First-principles data

Formula & Case & Method & Remark & Oxygen-17 quadrupolar coupling C_Q [MHz] \\
\hline
glassy InGaZnO4 & O atom (bonded to 1 In, 1 Ga and 2 Zn; 3.23 Å from the defect) at an O vacancy (charge +2; the missing O was bonded to 2 In and 2 Zn; nearest metals Zn at 2.0 Å, In at 2.2 Å, In at 2.5 Å, Zn at 2.6 Å and Ga at 3.1 Å) & LAK on r2SCAN geometries & such values missed their lab check; a learned potential made the glass; includes a lasting rearrangement of the glass & 2.33 \\